DFT results

compound, symmetry, system, functional, ρλ along the c-axis [10⁻¹⁶ Ω m²]
RuIr, P4/nmm, "SL with (m, n) = (2, 2)", DFT (PBE), 5.004